Calculated properties

quartz (silica) (P3₂21, No. 154), Oᵢ–Sn_Si complex, charge +1, spin 1/2, about C1 symmetry, nucleus: O with 1 O at 1.32 Å and 1 Si at 1.74 Å, 1.32 Å from the atom with the most spin by HSE06 -> isotropic hyperfine interaction with the oxygen-17 nucleus -36.2 MHz, axial component of the ¹⁷O hyperfine tensor, (A∥ − A_iso)/2 -72.7 MHz, electric quadrupole interaction constant eQV_zz/h of O-17 -13.2 MHz, quadrupolar asymmetry parameter ηQ 0.53, Voronoi atomic spin population ρ 0.395 electrons, site-projected net spin of s character (PAW sphere) 0.007 electrons
gas-phase dissociative electron attachment e⁻ + SiMe3(NCO) → SiMe2(NCO) + CH3⁻ by ωB97M-V//ωB97X-D3(BJ) (remark: not checked against measurements) -> reaction threshold energy from thermochemistry at 0 K 4.00 eV